Task: estimate the r2SCAN meta-GGA result for Bi$_2$HgSe$_2$Cl$_4$ in No. 58.
Answer: density 6.14 g/cm^3, ΔE vs. competing phases 2 meV/atom and cohesive energy 2.54 eV/atom